First-principles data

* SiC (silicon carbide) (space group P6<sub>3</sub>/mmc): r2SCAN DOS within ~0.2 eV of E<sub>F</sub> 0.082 states/eV per atom, ΔE relative to P63mc 859.9 meV atom⁻¹
* defect chalcopyrite cadmium indium telluride (space group I-4): vdW-DF-cx bulk modulus B<sub>0</sub> 27 GPa
* ordered InP<sub>0.25</sub>As<sub>0.75</sub> (space group Pmm2), +3.6% biaxial strain in the (001) plane, other dimensions held: PET-OMat-S (machine-learned potential) strain energy E<sub>s</sub> 23.80 meV atom⁻¹, average of the two in-plane principal stresses (tension taken as positive) 3.381 GPa
* ordered Hf<sub>0.375</sub>Ti<sub>0.625</sub>Si (space group Pmm2), at 5 GPa: PBEsol volume per atom 15 Å3/atom
* ordered Cd<sub>0.25</sub>Hg<sub>0.75</sub>Te (space group P-43m): LDA volume per atom 34 Å3/atom
* C (space group Fd-3m), +1% biaxial strain in the (111) plane, other dimensions held: PET-OMat-S (machine-learned potential) strain energy E<sub>s</sub> 4.173 meV atom⁻¹, average of the two in-plane principal stresses (tension taken as positive) 11.50 GPa
* ordered Mg<sub>3</sub>P<sub>0.5</sub>As<sub>1.5</sub> (space group R-3m): PBE enthalpy of formation -0.4 eV/atom
* TiMo7 (space group P2/m): r2SCAN DOS within ~0.2 eV of E<sub>F</sub> 0.513 states/eV per atom
* Hf2Mo2CN3 (space group P-6m2), +3% uniaxial strain along [11-20]: PBEsol mean transverse strain ε<sub>trans</sub> -0.677 %
* K<sub>2</sub>IrF<sub>6</sub> (potassium hexafluoroiridate(IV)) (space group P-3m1): r2SCAN largest on-site spin moment 0.749 μ_B
* PbSiGe2 (space group Pmm2), -0.8% uniaxial strain along [100]: PET-MAD-S 1.6 (machine-learned potential) strain energy E<sub>s</sub> 0.407 meV atom⁻¹, uniaxial tensile stress (negative in compression) -0.615 GPa
* BaCaAu<sub>2</sub>Si<sub>2</sub> (space group Pmm2): PBEsol volume per atom 24 Å3/atom